DFT results

According to B2GP-PLYP-D3(BJ)//ωB97X-D3(BJ), the gas-phase ion-pair formation e⁻ + InMeEt → InMe⁺ + C2H5⁻ + e⁻ (remark: not checked against measurements) has a 0 K thermochemical limit for the reaction of 8.48 eV.
According to PBE0-D3(BJ)//ωB97X-D3(BJ), dissociative electron capture by gaseous ZnCl2(NH3) to give ZnCl(NH3) + Cl⁻ (remark: not checked against measurements) has a 0 K thermochemical limit for the reaction of 1.06 eV.
At the r²SCAN-D4//ωB97X-D3(BJ) level, the gas-phase DEA reaction CHF2CN + e⁻ → CF2CN⁻ + H (parent molecule: difluoroacetonitrile) (remark: not checked against measurements) shows a 0 K thermochemical limit for the reaction of 2.03 eV.
At the ωB97M-V//ωB97X-D3(BJ) level, the gas-phase dissociative electron attachment e⁻ + WOCl4(PMe3) → WCl4(PMe3)⁻ + O (remark: not checked against measurements) shows a 0 K thermochemical limit for the reaction of 3.08 eV.
According to r²SCAN-D4//ωB97X-D3(BJ), the gas-phase dissociative ionization e⁻ + AlMe(NHMe) → Al(NHMe) + CH3⁺ + 2 e⁻ (remark: not checked against measurements) has a 0 K thermochemical limit for the reaction of 11.95 eV.
At the ωB97M-V//ωB97X-D3(BJ) level, e + HfF2(NH2) → NH2 + HfF2+ + 2e (dissociative ionization, gas phase) (remark: not checked against measurements) shows a 0 K thermochemical limit for the reaction of 12.09 eV.
At the PBE0-D3(BJ)//ωB97X-D3(BJ) level, dissociative electron attachment to gas-phase OsS producing Os⁻ and S (remark: not checked against measurements; includes a large, rough spin-orbit shift) shows a 0 K thermochemical limit for the reaction of 3.15 eV.
According to r²SCAN-D4//ωB97X-D3(BJ), the gas-phase ion-pair formation e⁻ + InMe2(OSiMe3) → InMe(OSiMe3)⁺ + CH3⁻ + e⁻ (remark: not checked against measurements) has a 0 K thermochemical limit for the reaction of 8.93 eV.